Computed values

## Hf2Br3Cl3 (P-62m, #189)
r²SCAN+rVV10 results
formation energy per atom: -1.76 eV/atom

## K3TiS4 (P-42_1c, #114)
r²SCAN+rVV10 results
largest local moment: 0.16 μB
saturation magnetization: 0.05 T
modulus of the electron spin polarization P(EF): 98 %
energy advantage of parallel spin alignment over the best alternative arrangement: 14 meV per magnetic atom